Computed values

V-Au compound VAu (P4/nmm), neutral vanadium vacancy defect, V-rich limit, 32-atom supercell by SevenNet-0 (machine-learned potential) (remark: doubtful: it relaxed to a cell whose proportions differ from the given one's by over 8%) -> formation energy 1.6 eV
YbPb (P4/mmm), neutral Pb vacancy, 32-atom cell, Pb-rich by r2SCAN+D3(BJ) (remark: doubtful: it includes the strain energy of another functional's geometry) -> formation energy 1.6 eV
ordered WS₁.₅Se₀.₅ (Pc), neutral W self-interstitial, relative to the pure elements, supercell of 48 atoms by optB88-vdW (remark: doubtful: it includes the strain energy of another functional's geometry) -> formation energy 5.4 eV
Ti4AuC2As (P-6m2), neutral As-on-Au antisite, 32-atom cell, from the pure elements by PET-OMat-S (machine-learned potential) -> formation energy -0.5 eV
lacroixite (NaAlPO₄F), neutral O self-interstitial, relative to the pure elements, supercell of 48 atoms by r2SCAN meta-GGA -> formation energy 2.5 eV
calcium palladium phosphide (CaPd₂P₂) (P2/m), neutral Ca vacancy defect, relative to the pure elements, supercell of 30 atoms by DFT (PBEsol) -> formation energy 3.2 eV
Zr2VAl3 (R-3m), neutral Zr-on-V antisite, 24-atom cell, from the pure elements by DFT-LDA -> formation energy 0.3 eV
zirconium tin selenide (ZrSn₂Se₆), neutral Se-on-Sn antisite in a sheet, relative to the pure elements, supercell of 36 atoms by r2SCAN+SOC (remark: doubtful: it includes the strain energy of another functional's geometry) -> formation energy 1.7 eV
In3GaAs4 (Pm), neutral In vacancy (site 1 of 3), 32-atom cell, from the pure elements by SevenNet-l3i5 (machine-learned potential) -> formation energy 1.9 eV
Ca-Rh-Au compound Ca₄RhAu₃ (R3̄m), neutral Au vacancy defect (8-fold site), relative to the pure elements, supercell of 32 atoms by DFT (PBEsol) (remark: doubtful) -> formation energy 1.1 eV
Ba-Rh-Ag compound Ba₈Rh₃Ag (R3̄m), neutral Ba self-interstitial, relative to the pure elements, supercell of 24 atoms by r2SCAN meta-GGA -> formation energy 1.0 eV
barium tin oxide (BaSnO₃) (R3̄), neutral O vacancy defect, relative to the pure elements, supercell of 40 atoms by OFR2 (remark: doubtful: it includes the strain energy of another functional's geometry) -> formation energy 4.0 eV
Mg-Ag-Ga compound MgAg₂Ga₅ (Pbam), neutral Ag vacancy defect, relative to the pure elements, supercell of 32 atoms by MACE-MPA-0 (machine-learned potential) -> formation energy 0.0 eV
copper indium gallium oxide (Cu₂InGaO₄) (P3̄m1), neutral Cu self-interstitial, relative to the pure elements, supercell of 32 atoms by DFT-LDA (remark: doubtful: it includes the strain energy of another functional's geometry) -> formation energy 2.3 eV
Hf2ZrTi2S10 (P-3m1), neutral S vacancy (site 3 of 5), 45-atom cell, from the pure elements by r2SCAN+D3(BJ) -> formation energy 4.5 eV
Li2YBiTe4 (P2/m), neutral Y vacancy, 32-atom cell, from the pure elements by mBEEF (remark: doubtful: it includes the strain energy of another functional's geometry) -> formation energy 6.7 eV
niobium titanium molybdenum sulfide (NbTi₂Mo₂S₁₀) (Cm), neutral S vacancy defect (site 4 of 10), relative to the pure elements, supercell of 30 atoms by vdW-DF-cx (remark: doubtful: it includes the strain energy of another functional's geometry) -> formation energy 2.7 eV
LaRu₂GeP (I4mm), neutral Ru vacancy defect, relative to the pure elements, supercell of 25 atoms by r2SCAN meta-GGA -> formation energy 1.7 eV
Ba-Cu-Zn-Sn compound Ba₂CuZn₃Sn₄ (P4̄m2), neutral Zn vacancy defect (4-fold site), relative to the pure elements, supercell of 30 atoms by DFT (PBEsol) (remark: doubtful) -> formation energy 0.7 eV
Ta-Mn-Al compound Ta₄Mn₅Al (P4/mmm), neutral Al vacancy defect, relative to the pure elements, supercell of 40 atoms by r2SCAN meta-GGA (remark: doubtful: the reference from which the result counts may be unsound) -> formation energy 2.1 eV
La-Sc-Pd compound LaScPd₆ (P4/mmm), neutral Sc-on-La antisite, relative to the pure elements, supercell of 32 atoms by HSE06 hybrid DFT (remark: doubtful: it includes the strain energy of another functional's geometry) -> formation energy 0.0 eV
BaCdOPo (P63mc), neutral Po vacancy, 32-atom cell, from the pure elements by WC (remark: doubtful: it includes the strain energy of another functional's geometry) -> formation energy 1.6 eV
Sc6BSe5 (C2/m), neutral Se vacancy (site 1 of 3), 36-atom cell, from the pure elements by DFT-LDA (remark: doubtful: it includes the strain energy of another functional's geometry) -> formation energy 4.4 eV
magnesium gallium tin nitride (MgGa₂SnN₄) (Pm), neutral Mg-on-Sn antisite, relative to the pure elements, supercell of 32 atoms by DFT (PBEsol) -> formation energy 1.4 eV